According to r²SCAN, MgIr2Ge [P4/mmm] has a bulk modulus of 211 GPa.

At the r²SCAN+rVV10 level, Y4CP [C2/c] shows an elastic stiffness C11 of 135 GPa, an elastic stiffness C12 of 32.1 GPa, an elastic stiffness C13 of 34.0 GPa, an elastic stiffness C22 of 89.1 GPa, an elastic stiffness C23 of 25.2 GPa and an elastic stiffness C33 of 157 GPa.

At the r²SCAN level, Cs3In5Ga4 [I-4m2] shows a Ga 4s PDOS per atom integrated over occupied states of 1.2, an occupied Ga 4s band centre relative to the VBM of -5.87 eV, a Ga 4p PDOS per atom integrated over occupied states of 2.2 and an occupied Ga 4p band centre relative to the VBM of -2.47 eV.

At the r²SCAN+rVV10 level, LiMn3S4F2 [P-3m1] shows an unscreened Drude plasma frequency ħω_p of 2.13 eV, an unscreened plasma energy (minimum over polarisation directions) of 0.08 eV, a lowest plasmon frequency of 18.08 eV, an onset of interband transitions of 0.38 eV, a solar absorptance of an opaque sample of 72 % and a daylight transmission at 10 nm thickness of 59 %.

According to r²SCAN, La2Pd4GeSb3 [P-4m2] has an electronic density of states N(E_F) with SO coupling of 0.41 per eV per atom.

At the HSE level, C10H8N14Zn [P-1] shows a calculated direct gap E_g^dir of 3.73 eV and a calculated electronic band gap E_g with SOC included of 3.70 eV.

According to r²SCAN, Ca2In2Ga [C2/m] has a reflectance at 450 nm of 59 %, a reflectance at 550 nm of 59 %, a reflectance at 633 nm of 56 % and a reflectance at 650 nm of 56 %.

According to r²SCAN, LaZrIn2 [Pmmm] has an atomic volume of 26.0 A^3/atom.

According to r²SCAN+rVV10, Rb2HgHCl5 [Cmc2_1] has an atomic volume of 27.2 A^3/atom.

At the r²SCAN level, Sr3Zn4Al4 [I-43m] shows a Re ε_r at 633 nm wavelength of -6.0 and a dielectric loss factor ε″ at 633 nm wavelength of 23.

At the r²SCAN+rVV10 shifted to the HSE06 gap level, SnCl4·3H2O [P2_1/c] shows a principal refractive index at 589 nm (axis inclined 21° to c) of 1.69, a b-axis refractive index at 589 nm of 1.71 and an index of refraction at 589 nm along a principal axis tilted 21° from a of 1.74.

According to r²SCAN+rVV10, Rb2AgCdCl5 [Cmc21] has a DOS effective mass m_d* of the conduction band of 0.44 m0, a 300 K effective density of conduction-band states N_C of 7.4e+18 cm⁻³, a gap to the next-higher conduction band of 0.55 eV, a valence-band hole effective mass of 4.0 m0, a hole DOS effective mass of 5.1 m0 and a N_v at 300 K of 2.9e+20 cm⁻³.

According to r²SCAN+rVV10, Rb4YNp3S8 [R-3m] has a J_s of 0.31 T.

At the r²SCAN shifted to the HSE06 gap level, BaSr2TiO5 [Immm] shows a n (E ∥ a, λ = 589 nm) of 2.08, a b-axis refractive index at 589 nm of 2.04 and an index of refraction for c-polarized light (589 nm) of 2.07.

At the r²SCAN+rVV10 level, Ba4AgI2Br [P2/m] shows an Ag–Ba nearest-neighbor distance of 3.28 Å, a Ba–Br nearest-neighbor distance of 3.35 Å and a Ba–I nearest-neighbor distance of 3.53 Å.

At the r²SCAN + spin-orbit coupling level, RbMo(SO4)2 [P-3] shows a spin magnetization of 0.20 T.